* SrZnAsF(100) surface (space group P4/nmm), SrZnAsF termination above SrZnAsF: DFT-r2SCAN surface energy 0.76 J/m2
* NiAlCr4S8 (space group F-43m), (110) surface, ending in S (out of CrS2) over CrS (out of CrS2), NiAlCr2S4 and CrS2: DFT-r2SCAN surface energy 0.93 J/m2
* hexavanadium tridecaoxide (V₆O₁₃) (space group Fmmm), (013) surface, a half layer of O termination above O and O: DFT-r2SCAN surface energy 1.07 J/m2
* Sc₅Rh(100) surface (space group C2/m), Sc termination above Sc and ScRh: DFT-r2SCAN surface energy 1.16 J/m2